{"compound": "(0001) BaLaPt2Zn2 surface", "space_group": "P-3m1, #164", "system": "top layer half a plane of Ba, then Zn", "method": "r2SCAN meta-GGA", "E_surf [J m-2]": 0.76}
{"compound": "(0001) SrSn3 surface", "space_group": "R-3m, #166", "system": "top layer Sr, then 3 Sn", "method": "r2SCAN meta-GGA", "E_surf [J m-2]": 0.34}
{"compound": "Nb6Co16Si7", "space_group": "Fm-3m", "system": "(100) surface, ending in half a plane of Si over Nb", "method": "r2SCAN meta-GGA", "E_surf [J m-2]": 2.97}
{"compound": "(100) Cu2SnO3 surface", "space_group": "Imm2, #44", "system": "top layer Cu2SnO3, then Cu2SnO3", "method": "r2SCAN meta-GGA", "E_surf [J m-2]": 0.53}
{"compound": "(101) D022-TiGa3 surface", "system": "top layer half a plane of Ga, then Ga and Ti", "method": "r2SCAN meta-GGA", "E_surf [J m-2]": 1.39}
{"compound": "(10-10) Zr5Sn3B surface", "space_group": "P6_3/mcm, #193", "system": "top layer Sn, then Zr", "method": "r2SCAN meta-GGA", "E_surf [J m-2]": 1.41}
{"compound": "(10-10) Ba2InAlO5 surface", "space_group": "P6_3/mmc, #194", "system": "top layer half a plane of O, then Ba3In2O2, 4 O and Ba2Al4O4", "method": "r2SCAN meta-GGA", "E_surf [J m-2]": 0.97}
{"compound": "Sc6NbO12", "space_group": "R-3", "system": "(21-34) surface, ending in O over Sc6NbO10", "method": "r2SCAN meta-GGA", "E_surf [J m-2]": 1.14}
{"compound": "(110) lacunar spinel GaNb4S8 surface", "system": "top layer 2 S, then Nb", "method": "r2SCAN meta-GGA", "E_surf [J m-2]": 0.69}
{"compound": "(10-1) C4H6CdClN3O3S surface", "space_group": "P-1, #2", "system": "top layer O (out of OH), then H (out of HS), S (out of HS), CO2H, H (out of OH) and C", "method": "r2SCAN+rVV10", "E_surf [J m-2]": 0.31}
{"compound": "(110) Sr3Ru4Ga4 surface", "space_group": "I-43m, #217", "system": "top layer half a plane of Sr, then Ga", "method": "r2SCAN meta-GGA", "E_surf [J m-2]": 1.22}
{"compound": "SrAl2H2", "space_group": "P-3m1", "system": "(0001) surface, ending in half a plane of Sr over H", "method": "r2SCAN meta-GGA", "E_surf [J m-2]": 0.75}
{"compound": "(101) Li2Sr3 surface", "space_group": "P4_2/mnm, #136", "system": "top layer Sr, then Li", "method": "r2SCAN meta-GGA", "E_surf [J m-2]": 0.42}
{"compound": "(102) LaAs2 surface", "space_group": "P2_1/c, #14", "system": "top layer LaAs2, then LaAs2", "method": "r2SCAN+rVV10", "E_surf [J m-2]": 1.11}
{"compound": "(11-20) Y3CuSiS7 surface", "space_group": "P6_3, #173", "system": "top layer Y (out of YS), then Y, S (out of YS) and S", "method": "r2SCAN meta-GGA", "E_surf [J m-2]": 0.97}
{"compound": "(0001) apatite-type Sr5(PO4)3F surface", "system": "top layer half a plane of Sr, then 3 O", "method": "r2SCAN meta-GGA", "E_surf [J m-2]": 0.67}